Computed values

According to r2SCAN, monoclinic Li2SrNiH6 (space group C2/m, no. 12) has a nearest-neighbour bond length d(Ni–H) of 1.51 Å, a nearest-neighbour bond length d(Li–H) of 1.81 Å and a nearest-neighbour bond length d(Sr–H) of 2.46 Å. According to r2SCAN, M'-type GdTaO4 (temp. 300 K) has a frequency ω at which the normalized cumulative κL reaches 50% of 63 cm^-1 and a frequency ω at which the normalized cumulative κL reaches 90% of 268 cm^-1. According to HSE06, the aluminum 2p3/2 core state in chalcopyrite InAlAs2 has a binding energy relative to the valence band maximum of 72.72 eV. At the r2SCAN level, Cu2Ga2TeS3 (space group C2) shows a maximum longitudinal piezoelectric stress coefficient of 0.05 C/m², a longitudinal d_max of 0.5 pC/N, a highest piezoelectric d constant for shear deformation of 1.0 pC/N, a hydrostatic charge coefficient dh (absolute value) of 0.5 pC/N, a largest longitudinal open-circuit electric field per unit uniaxial stress of 5.1 mV m/N and a maximum thickness-mode electromechanical coupling coefficient k_t² of 0.0 %. At the r²SCAN and r²SCAN+rVV10 level, Sr2Ca2BiSbO (space group I4mm) shows a maximum polar-mode LO frequency ωLO of 338 cm^-1. According to r²SCAN+SOC, n-type carriers in orthorhombic CaSn2O3 (space group Pnma, no. 62) has a Seebeck coefficient α for a doping density of 1e+18/cm³ at 900 K of -568 uV/K, a Seebeck coefficient α for a doping density of 1e+19/cm³ at 900 K of -370 uV/K, a Seebeck coefficient α for a doping density of 1e+20/cm³ at 900 K of -182 uV/K and a Seebeck coefficient α for a doping density of 1e+21/cm³ at 900 K of -59 uV/K. At the r2SCAN level, YOF (space group Pnma) (at 300 K) shows a frequency ω at which the normalized cumulative κL reaches 50% of 92 cm^-1 and a frequency ω at which the normalized cumulative κL reaches 90% of 367 cm^-1. According to r²SCAN+rVV10, Cs3Tb2Br9 (space group R-3c) has a phonon free energy Fph(50 K) of 13 meV/atom, a phonon free energy Fph(100 K) of 3 meV/atom, a phonon free energy Fph(200 K) of -33 meV/atom, a phonon free energy Fph(298 K) of -82 meV/atom, a phonon free energy Fph(600 K) of -274 meV/atom and a phonon free energy Fph(1000 K) of -589 meV/atom.